1. bare Mo(110) surface, reaction Mo(C6H6)2 → C12H11Mo* + H* (by C-H scission) at a full inhibitor layer of (dimethylamino)trimethylsilane (bound by SiMe3(NMe2) → SiC5H14N* + ½ H2; 2.0 per nm²), cell footprint 1.54 nm²: r2SCAN+rVV10 (remark: an unconfirmed saddle; the inhibitors move aside, over an unknown barrier) Bader atomic charge of the Mo atom taking part in the reaction, at the transition state 0.26 e, Bader atomic charge of the C atom taking part in the reaction, at the transition state -0.38 e, Bader atomic charge of the H atom taking part in the reaction, at the transition state -0.14 e
2. amorphous Al2O3 with 7.2 OH per nm², carrying the product of MoCl5 → MoCl4* + Cl* (with one of the surface's O pulled off it and onto the Mo in the product's settled form, so that the unit has no bond to the surface), reaction MoOCl4* + H2 → MoHOCl3* + HCl, cell footprint 1.11 nm²: r2SCAN+rVV10 (remark: one patch of a glass that a learned potential made; the precursor's own reaction is doubtful; the slab has a lower form) Bader atomic charge of the Mo atom taking part in the reaction, at the transition state 2.16 e, Bader atomic charge of the Cl atom taking part in the reaction, at the transition state -0.65 e
3. bare Ru(0001) surface, reaction MoO2Cl2 → MoO2Cl* + Cl* at a full inhibitor layer of butylphosphonic acid (bound by BuPO3H2 → PC4H10O3* + ½ H2; 5.7 per nm²), cell footprint 1.57 nm²: r2SCAN+rVV10 (remark: an inhibitor lifts off the surface, over an unknown barrier; includes a rearrangement of the surface; the inhibitors move aside, over an unknown barrier; the reference layer relaxed to a lower form) Bader atomic charge of the Mo atom taking part in the reaction, at the transition state 2.31 e, Bader atomic charge of the Cl atom taking part in the reaction, at the transition state -0.44 e
4. β-Si₃N₄(0001) with mixed OH/NH termination (6.0 and 6.0 groups per nm², respectively), reaction O-H* + MoCp2H2 → O-MoH(C5H5)2* + H2 (MoCp2H2 = bis(cyclopentadienyl)dihydridomolybdenum), cell footprint 1.50 nm²: r2SCAN+rVV10 (remark: the slab has a lower form) Bader atomic charge of the Mo atom taking part in the reaction, at the transition state 1.47 e